{"formula": "SnGe2N4", "sg": "Imma", "case": "+0.5% equibiaxial strain in (010)", "xc": "PET-OMat-S (machine-learned potential)", "orientation-averaged phonon thermal conductivity at 300 K [W/m-K]": 19.79, "Tr(κL)/3 at 300 K with zero isotopic mass variance [W/m-K]": 20.66}
{"formula": "MgCdZnO3", "sg": "P3m1", "case": "-1.5% equibiaxial strain in (0001)", "xc": "r2SCAN", "orientation-averaged phonon thermal conductivity at 300 K [W/m-K]": 17.08, "lattice thermal conductivity perpendicular to the c axis at 300 K [W/m-K]": 21.49, "c-axis component of the lattice thermal conductivity tensor at 300 K [W/m-K]": 8.265, "Tr(κL)/3 at 300 K with zero isotopic mass variance [W/m-K]": 18.20}